DFT results

Crystal; Symmetry; Functional; P-wave modulus (AMSET input) [GPa]
HgGaAlSe₄ (mercury gallium aluminum selenide); I4̄; strained cells' stresses (r2SCAN+rVV10); 70
ordered MgSe₀.₅S₀.₅; P4̄m2; strained cells' stresses (r2SCAN); 80
Ga2MoO6; P42/mnm; strained cells' stresses (r2SCAN); 358
SrBi₂Se₄ (strontium bismuth selenide); R3̄m; strained cells' stresses (r2SCAN+rVV10); 65